| Formula | Symmetry | System | Method | Remark | Result |
|---|---|---|---|---|---|
| α-quartz SiO2 | P3221 | interstitial H next to interstitial O, in its lowest form at each charge | DFT-HSE06 | not checked against measurements | lowest principal value of the defect elastic dipole, q = +1, Fermi energy at the valence-band maximum (expansion positive) 0.4 eV; middle eigenvalue of the elastic dipole tensor, charge state +1, EF at the valence band maximum (positive for lattice expansion) 1.5 eV; highest elastic dipole principal value for the defect with charge +1, Fermi level at the top of the valence band (expansion positive) 4.1 eV |
| Si-Si bond cleavage in SiH2(SiH3)-SiH3 (a cluster model of silicon) by H2F3⁻ in aqueous solution | - | 3 extra explicit H2O, [etchant] = 1 M, associative pathway | ωB97M-V/SMD//B3LYP-D4 | this method missed its lab check | electronic part (gas phase) of the Gibbs activation barrier at 25 °C 25.9 kJ mol⁻¹; implicit solvation contribution to the free energy barrier at 25 °C 28.9 kJ mol⁻¹; ZPE part of the Gibbs barrier (25 °C) -4.6 kJ mol⁻¹; thermal enthalpy component of the free energy barrier at 25 °C 1.3 kJ mol⁻¹; entropic contribution (−TΔS‡) to the Gibbs free energy of activation at 25 °C 48.8 kJ mol⁻¹ |
| non-crystalline Al2O3 carrying 7.2 OH per nm² of surface | - | intact adsorbed SiH2(NMe2)2, areal coverage of 0.90 per square nanometer | r²SCAN on r²SCAN+rVV10 geometries | one small patch, and a learned potential made the glass; the surface is metastable, as it has a lower form | ΔVL on adsorption with respect to the adsorbate-free substrate -0.87 eV |
| HF/H3O⁺-mediated cleavage of the Zr–N bond in aqueous solution (oxidised zirconium nitride surface modelled as a ZrF3-NHZr(OH)3 cluster) | - | 1 M pre-complexed etchant, +3 explicit H2O, new metal-ligand bond forms first | ωB97M-V/SMD//B3LYP-D4 | this method missed its lab check; includes the metal's uptake of water; the metal may hold too few waters; forms with a further bridge, which can be much lower, were left out | Gibbs energy change ΔG for forming the prereaction complex from the separated reactants at 25 °C -205.3 kJ mol⁻¹; Gibbs free energy of the first transition state (Zr-F bond formation) relative to the separated reactants at 25 °C -178.5 kJ mol⁻¹; Gibbs free energy change from the separated reactants to the bond-intact intermediate bearing a new non-water ligand on the metal center at 25 °C -244.5 kJ mol⁻¹; free-energy change from the separated reactants to the second transition state (Zr–N bond scission accompanied by hydrogen transfer) at 25 °C -181.5 kJ mol⁻¹; relative Gibbs energy of the post-reaction complex (25 °C, separated reactants as zero) -280.8 kJ mol⁻¹ |
| AlN(0001) with θ(NH2) = 0.75 and θ(NH3) = 0.25 per top-layer Al atom | - | reaction N-H* + Hf(NEtMe)4 → N-Hf(NEtMe)3* + HNEtMe (Hf(NEtMe)4 = tetrakis(ethylmethylamido)hafnium), supercell area 1.00 nm², p_gas = 10 Pa | transition-state theory on r²SCAN+rVV10 | this method missed its lab check on sticking probabilities; crowded by its periodic images; the polar slab has an unscreened field | Arrhenius activation energy Ea with the adsorbed state as initial state, T = 250 °C 0.91 eV; log10 of the pre-exponential factor for the reaction from the adsorbed state in s⁻¹ at 250 °C 11.2; base-10 logarithm of the unimolecular rate constant from the adsorbed state in s⁻¹ at 250 °C 2.4; lg(k_rev/s⁻¹), T = 250 °C 13.0; lg of the reactive collision probability at the surface at 250 °C -8.9 |
| single Br atom on freestanding graphene with one C monovacancy | - | - | r²SCAN+rVV10 | the atom probably desorbs more easily than it passes | zero-point correction to the barrier to pass through the sheet from where it lands 0.02 eV |
| H_i in a-In-Ga-Zn-O (In:Ga:Zn = 1:1:2) | - | model 4 (162 atoms/cell), Fermi level at EC, reservoir ½H2 | DFT-HSE06 | a learned potential made the glass; not checked against measurements | E_form (q = +1, most stable site) -1.29 eV; formation energy at the most stable site in charge state -1 (hydride only at charge -1) 0.52 eV |
| CH overlayer on tetragonal MoSi2(112) with Si termination | - | in-plane cell area 1.24 nm² | r²SCAN+rVV10//rev-vdW-DF2 | not checked against measurements | average formation energy per adsorbate with respect to CH4 and H2 gases, 0.8 adsorbates/nm² 0.85 eV; average formation energy per adsorbate with respect to CH4 and H2 gases, 3.2 adsorbates/nm² 1.01 eV; average formation energy per adsorbate with respect to CH4 and H2 gases, 9.7 adsorbates/nm² 1.32 eV |
| reaction Ti(cyclo[CCHCHCHCH])* → Ti* + cyclo[CCHCHCHCH]* on Si-terminated C54-TiSi2(111) precovered with 2.2 Ti(Cp) per nm² | - | in-plane cell area 1.82 nm² | rev-vdW-DF2 | this method puts whole depositions too far uphill; the program warned about an electronic state | reaction energy E_rxn, non-interacting separate adsorbates 1.74 eV |
| Co at the (11-24)[1-100] symmetric tilt grain boundary in hcp Ru | - | substituting for Ru, 3.1 solute atoms per nm² | LDA + Landauer transport | the same calculation in r2SCAN missed its lab check on pure metals' clean boundaries; the functionals differ widely on the added resistance; what a magnetic solute adds depends strongly on the functional; the functionals differ on the solute's moment; may not be converged; its magnetic state is unsure | spin-up areal resistance 1.44 fΩ m²; spin-down specific resistance 1.44 fΩ m² |
| a Ge dangling bond (backed by three Ge) near the interface of nitrided GeO2 on Ge(001) | - | 0.9 Å into the Ge from interface 1, Fermi level at the VBM of Ge, against H2 molecules | HISS | one site in one model; not checked against measurements | E^f (q = +1), H-passivated site as reference 1.23 eV; E^f (q = 0), H-passivated site as reference 0.88 eV; E^f (q = -1), H-passivated site as reference 1.16 eV |
| 3C-SiC | F-43m | Pd on C's site | DFT-HSE06 | - | upper limit of the stable charge-state range 2 e; lowest value of q among the stable charge states 0.00 e |